Computed values

formula; space group; functional; result
perovskite HfCaS₃; -; DFT (r2SCAN); "Bader volume averaged over Ca sites 13.5 Å³; Bader volume averaged over Hf sites 12.2 Å³; Bader volume averaged over S sites 27.9 Å³"
Hf₂CeBa₃O₉; P3̄m1, No. 164; DFT (r2SCAN); "mean Bader effective charge Q_B of Ba 1.59 e; mean Bader effective charge Q_B of Ce 2.32 e; mean Bader effective charge Q_B of Hf 2.68 e; mean Bader effective charge Q_B of O -1.38 e"
HgAg₄Cl₇; P1̄, No. 2; r²SCAN+rVV10; total DOS at the Fermi energy calculated with SOC 0.37 per eV per atom
HfCo4As2; P42/mnm; DFT (r2SCAN); magnetic moment 0.00 μ_B/atom